Crystal	Symmetry	System	Theory	Remark	Result
PtPd9Sn2	#123	-	r²SCAN+SOC	-	electronic density of states near the Fermi level (within about 0.4 eV) 0.800 states/eV per atom
W3Ag	#71	-	EAM (force field)	doubtful: it relaxed to a cell whose proportions differ from the given one's by over 8%	average volume per atom 16.6 Å³ per atom
TaMoFe4	P-3m1	(10-10) surface, 12.1 Å film	DFT-PBEsol	doubtful	work function 4.42 eV
NiAs-type NbS	P63/mmc	-	SG4	-	electronic density of states near the Fermi level (within about 0.2 eV) 0.677 states/eV per atom; average Fermi velocity 5.353 10⁵ m/s
Zr4ZnIn (110)	#12	10.9 Å thin film	DFT-r2SCAN	-	E_surf 1.65 J/m^2
Fr2NbSeBr5 (100)	#107	11.3 Å thin film	DFT-HSE06	-	E_vac − E_VBM 6.72 eV
Co3Cu4	#107	-	r²SCAN+rVV10	-	electronic density of states near the Fermi level (within about 0.2 eV) 0.585 states/eV per atom; spin polarisation near the Fermi level -55.21 %; maximum local spin moment 1.961 Bohr magnetons
Al2Rh2Ni3Ag	#115	-	DFT-PBEsol	doubtful: the cell and its end members may not have kept one structure	formation energy referenced to the P-4m2 phases of Al4Ni3Ag and Rh4Ni3Ag -214.3 meV/atom
BaSr2CaSb2O	#107	-	DFT-r2SCAN	-	elastic stiffness coefficient c33 45.87 GPa; elastic stiffness coefficient c44 21.11 GPa; formation energy referenced to the I4mm phases of BaSr3Sb2O and BaCa3Sb2O 47.96 meV/atom; νH 0.231; polycrystalline longitudinal elastic wave velocity vl 3.852 km/s; transverse acoustic velocity vT in polycrystalline form 2.278 km/s
Sc3Pt2Au	#123	neutral Pt antisite on the Au site, simulation box of 24 atoms	DFT-HSE06	-	electronic density of states near the Fermi level (within about 0.4 eV) 0.448 states/eV per atom
TiS3	#11	Te on the S site (site 2 of 3), site fraction 1/24	SCAN	doubtful: it includes the strain energy of another functional's geometry	energy of substitution 0.85 eV
LaNiCu2 (110)	#2	12.1 Å thin film	DFT (LDA)	-	work function 3.36 eV
HfPt9Zn2	#123	-	DFT-r2SCAN	-	lattice parameter along the a axis 3.943 angstrom; unit cell dimension c 11.73 angstrom
Ag5Al7	#6	Pt on the Ag site (site 4 of 5), site fraction 1/10	DFT-PBEsol	-	energy of substitution -1.90 eV
Y2Pd6Sb3	#157	In on the Sb site, site fraction 1/9	DFT-r2SCAN	-	electronic density of states near the Fermi level (within about 0.4 eV) 0.409 states/eV per atom
Ge2ZrF8	#12	atomically thin sheet, 2 ML	vdW-DF3-opt2	doubtful	average electron effective mass 3.45 m_0